Simulation summary

- AgCl [P42/mnm], (100) surface, 7.1 Å film: DFT-LDA IP 6.24 eV; vs measured: AgCl (Fm-3m): ionisation energy = 6 eV (photoemission threshold)
- InCrS3, Cl substituting for S (next to 1 Cr and 2 In) in a sheet, 1 in 12: MS0 (remark: doubtful) IP 5.21 eV
- MnTeMoO6, S_O center (3-fold site) in a sheet, substituted fraction x = 1/24: HSE06 hybrid DFT (remark: not the ground state; doubtful) IP 6.76 eV
- BaCaSi [Pnma], (010) surface, 7.5 Å film: HSE06 hybrid DFT IP 2.98 eV
- ScSbTe3 [Pnma, no. 62], (010) surface, 8.4-Å-thick slab: HSE06 hybrid DFT IP 5.39 eV
- ordered In0.4Al0.6P [C2, no. 5], (100) surface, 8.9-Å-thick slab: HSEsol IP 5.05 eV
- CdGaSbTe [R3m, no. 160], (11-20) surface, 8.8-Å-thick slab: r²SCAN+D3(BJ) IP 5.16 eV
- Sr4HgPb2 [R-3m, no. 166], (0001) surface, 9.2-Å-thick slab: rev-vdW-DF2 IP 2.65 eV